Computed values

With DFT-r2SCAN, we obtain for gamma-Ca2SiO4 (Pnma) a lattice thermal cond. κ_latt ∥ b (T = 300 K, r2SCAN, Boltzmann eq.) of 8.12 W/m-K, a κL,c(300 K) from DFT (r2SCAN) + phonon BTE of 8.93 W/m-K, a Λ50 at 300 K (phonon BTE, r2SCAN) of 30.4 nm, an isotopically pure average lattice thermal conductivity at 300 K (r2SCAN, BTE) of 7.56 W/m-K, a four-phonon scattering fraction for heat-carrying modes at 300 K from the Boltzmann transport equation with r2SCAN of 4.1 % and a r2SCAN-BTE phonon thermal conductivity at 300 K, maximised over all directions of 8.93 W/m-K.